the MoO2Br2/(CH3)2NNH2 thermal ALD process for Mo on Mo(110) (doses: 10 Pa for 2 s then 100 Pa for 10 s, with 5 s purges) was studied in a mean-field microkinetic model on r2SCAN+rVV10//rev-vdW-DF2 (worse than guessing on published processes) (remark: this model missed its lab check; saturation is unsure, as dense layers rebuild the surface; no growth of Mo, with solid MoBr2 favoured; that may be false, as this functional puts deposition too far uphill), where its net Mo deposition per ALD cycle at 100 °C equals 0.00 atoms/nm².
Within a mean-field microkinetic model on optB88-vdW//rev-vdW-DF2 (worse than guessing on published processes), thermal ALD of Mo3Si on Si-terminated Mo3Si(110) using MoBr4, SiHCl3 and H2 in sequence (doses: 10 Pa for 2 s then 100 Pa for 10 s then 100 Pa for 10 s, with 5 s purges) (remark: this model missed its lab check; growth from the precursor alone may be false; self-limited growth, off the film's composition; the amount may depend on the film's assumed reach) is found to have a net Mo deposition per ALD cycle at 200 °C of 2.5 atoms/nm², a net Si deposition per ALD cycle at 200 °C of 1.5 atoms/nm², a net Mo deposition per ALD cycle at 300 °C of 10 atoms/nm², a net Si deposition per ALD cycle at 300 °C of 20 atoms/nm², a net Mo deposition per ALD cycle at 400 °C of 11 atoms/nm² and a net Si deposition per ALD cycle at 400 °C of 19 atoms/nm².
thermally activated (plasma-free) ALD of MoSi2 on tetragonal MoSi2(112) with Si termination, half-cycles in the order MoF5, SiH3N(CH3)2 (doses: 10 Pa for 2 s then 100 Pa for 10 s, with 5 s purges) was studied in a mean-field microkinetic model on rev-vdW-DF2 (worse than guessing on published processes) (remark: this model missed its lab check; growth from the precursor alone may be false; saturation is unsure, as dense layers rebuild the surface; by-products leave only because the model's crowding weakens their binding; unlimited, CVD-like growth from an endless supply of gas), where its net Mo deposition per ALD cycle at 300 °C equals 670 atoms/nm² and its net Si deposition per ALD cycle at 300 °C equals 1400 atoms/nm².